Computed values

We ran harmonic transition-state theory on rev-vdW-DF2 on Co(CO)3(NO)* dissociation to Co(CO)3* and NO* on Al–Co-terminated CoAl(110) with an adlayer of 14.3 Al atoms nm⁻² (0.91 nm² cell) (remark: this method missed its lab check on clean surfaces' barriers; the surface itself rearranges; the layer rearranges into a lower form than its reference; an adsorbed state may be short-lived; only an estimate, as no saddle converged; may be too fast, as any rise to the separated fragments isn't counted) and found that its log₁₀ of the forward rate constant kf (s⁻¹) at 200 °C is 8.9, its log₁₀ of the forward rate constant kf (s⁻¹) at 300 °C is 9.6 and its log₁₀ of the forward rate constant kf (s⁻¹) at 400 °C is 10.1. We ran HSE06 ΔSCF on r2SCAN geometries on the tungsten–carbon complex (W_{Hf}–C_{O}) in ordered Hf0.5Zr0.5O2 [Pc] (polar orthorhombic phase, Hf and Zr in alternate (001) planes, charge 0, on the O site with 2 Hf at 2.04 to 2.13 Å and 1 Zr at 2.17 Å, atom: W with 1 C at 1.78 Å and 6 O at 2.03 to 2.44 Å, part of the defect) (remark: such values missed their lab check, which had only other elements) and found that its W 4f core-level shift with respect to W_Hf in the +2 charge state is -3.25 eV. We ran PBEsol on interstitial C at the Σ5 (310)[001] symmetric tilt grain boundary in fluorite CoSi2 (1.12 solute atoms per nm²) (remark: not checked against measurements; a lower structure may exist) and found that its ΔE_seg, most stable site, referenced to the like site in bulk CoSi2 (negative for binding) is -1.03 eV. We ran r2SCAN+rVV10 on the ligand transfer F* + TiCl4 → Cl* + TiFCl3, which hands Cl to a top Zr atom (originally bonded to 6 F; already with 2 Cl in place of as many F) on (100) face of β-ZrF4 (1.54 nm² cell) (remark: this method missed its lab check on barriers; a higher saddle may lie on the way; other bonds change too; the barrier may be largely the molecule's release from another site; the saddle may be that of another motion) and found that its activation barrier relative to the adsorbed state is 0.36 eV, its TS energy relative to separated reactants is -0.49 eV, its backward barrier from an intermediate is 0.45 eV and its overall activation energy with desorption included, taken as the largest climb from any state to a later one is 1.15 eV. We ran r2SCAN on an In atom (bonded to 6 O at 2.15 to 2.37 Å) in amorphous oxide with a metal composition of In:Ga:Zn = 3:2:1 (defect-free, quenched sample 7) (remark: such values missed their lab check, which had only other elements; a learned potential made the glass) and found that its indium-115 quadrupolar coupling C_Q is -68 MHz and its quadrupolar asymmetry parameter ηQ is 0.63. We ran RPBE//rev-vdW-DF2 on the reaction Co(acac)2* → Co(acac)* + acac* on Co/Si-terminated CoSi(100) precovered with 3.8 I per nm² (1.56 nm² cell, acac: acetylacetonate) (remark: a pose with a barely broken bond is lower; an adsorbed state may be short-lived; the surface itself rearranges; the search may have missed a lower arrangement of the layer; a lower path may have been missed; only an estimate, as no saddle converged; the reactant is unbound in this method, so this means little) and found that its activation energy from the adsorbed reactant is 0.58 eV. When the complex formed by two interstitial oxygen atoms in tungsten [Im-3m] (108-site supercell, 2.19 Å apart, sharing 2 host neighbours, each O beside 4 W) is calculated with r2SCAN, the V_rel(pair) − ΣV_rel(isolated defects) is -1.0 Å³, the max. displacement of a matrix atom is 0.28 Å, the q_Bader(O) is -1.26 e and the minimum O-W distance is 1.94 Å. When atomic Si adsorbed on Si-terminated C54-TiSi2(111) precovered with 8.8 Si per nm² (1.82 nm² cell) is calculated with r2SCAN+rVV10//rev-vdW-DF2 (remark: the same calculation in rev-vdW-DF2 missed its lab check on clean surfaces; the surface itself rearranges; the search may have missed a lower arrangement of the layer; the clean surface's cell may differ in width), the weakening of adsorption relative to the clean surface (positive if weaker) is -0.21 eV. We ran ωB97X-D3(BJ) on the activated complex in the gas-phase protolytic reaction between Ti(CH3)Cl3 and CH3OH that yields Ti(CH3O)(CH3)Cl2 and HCl (singlet path) and found that its magnitude of ν_imag is 644 1/cm and its total Hirshfeld charge of the reactant 1 fragment is -0.07 e. When a Zn atom (bonded to 3 O; to 4 O without the defect; 1.85 Å from the defect) at an O vacancy (charge 0; the missing O was bonded to 1 In and 3 Zn; nearest metals In at 1.7 Å, Zn at 1.8 Å, Zn at 2.1 Å, Zn at 2.5 Å and In at 3.3 Å) in amorphous oxide of In and Zn in the atomic ratio 1:3 is calculated with r2SCAN (remark: not checked against measurements; a learned potential made the glass; it may ionize in a larger cell; with the core hole its sign may differ), the Zn 1s XPS binding energy shift (initial-state approximation) referenced to the mean of all Zn sites in the defect-free film is 0.58 eV and the initial-state Zn 1s core-level binding energy shift relative to the same atom in the defect-free structure is 0.74 eV. We ran B3LYP-D4/C-PCM with no outer waters on the aqueous species Ru(HO2)3(H2O)3⁺ (distorted octahedral, singlet, ligand bound by 3 O, protonated at O ×3; ligand, in any protonation state: peroxide) (remark: a structure keeps a stray imaginary mode) and found that its highest normal-mode frequency (harmonic) is 3807 1/cm. When the dissociation of adsorbed Ta(CH3)NCl2 into adsorbed Ta(CH3)Cl2 and adsorbed N on the N-terminated (10-11) surface of ε-TaN is calculated with rev-vdW-DF2 (remark: this method missed its lab check; the saddle has no imaginary mode on a rigid slab), the activation energy from the adsorbed reactant is 1.16 eV. When gaseous SeMe(NiPr2) (name: (diisopropylamido)(methyl)selenium) is calculated with G0W0@ωB97X-D3(BJ)//ωB97X-D3(BJ) (remark: not checked against measurements), the binding energy of occupied level 17, counted from the highest, with levels of like energy grouped is 20.4 eV, the binding energy of occupied level 18, counted from the highest, with levels of like energy grouped is 22.2 eV, the binding energy of occupied level 19, counted from the highest, with levels of like energy grouped is 23.0 eV, the binding energy of occupied level 20, counted from the highest, with levels of like energy grouped is 23.9 eV, the binding energy of occupied level 21, counted from the highest, with levels of like energy grouped is 25.0 eV and the binding energy of occupied level 22, counted from the highest, with levels of like energy grouped is 27.9 eV. We ran r2SCAN+rVV10 on rescaled r2SCAN geometries on Cl trapped at a vacancy of Pd in Pd2Si [P-62m] (the lowest of the inequivalent Pd sites) (remark: not checked against measurements) and found that its base-10 logarithm of the number of vacancies per host atom needed to bind half of the chlorine atoms at 100 °C is -20.3, its base-10 logarithm of the number of vacancies per host atom needed to bind half of the chlorine atoms at 400 °C is -11.8 and its base-10 logarithm of the number of vacancies per host atom needed to bind half of the chlorine atoms at 800 °C is -7.8. We ran r2SCAN+rVV10 on the reaction PH3(g) → PH2* + H* (dissociative adsorption; PH2 goes to the Ga atom and H to the P atom) at two bonded surface atoms (bare Ga and bare P) on clean GaAs(110) surface (1.35 nm² cell) and found that its d(P–Ga) at the TS (bond formed) is 2.38 Å, its d(H–P) at the TS (bond formed) is 1.71 Å, its TS bond length of the P–H bond that is cleaved is 1.75 Å and its lower bound on ν‡ (imaginary mode, absolute value) is 962 1/cm. We ran binary-encounter-Bethe (BEB) theory on G0W0 levels//ωB97X-D3(BJ) on gaseous FeI2(CO)2 (name: dicarbonyldiiodoiron) (remark: not checked against measurements; a ground state's spin is unsure) and found that its maximum total electron ionization cross section σ_max is 19.8 Å² and its electron energy at the ionization cross section maximum is 69 eV.